compound & symmetry & case & functional & power reflection coefficient at 589 nm [%] & refractive index at a wavelength of 589 nm & optical constant k at λ = 589 nm & refractive index at a wavelength of 193 nm & optical constant k at λ = 193 nm \\
\hline
ordered Sn0.5Ge0.5Se2 & C2/m, no. 12 & - & rev-vdW-DF2 & 36.18 & 3.705 & 1.042 & 0.985 & 2.373 \\
PdTe5 (palladium telluride) & C2/m, no. 12 & (001)-plane biaxial strain: -1% & DFT-r2SCAN & 64.21 & 3.335 & 4.299 & 1.534 & 1.463 \\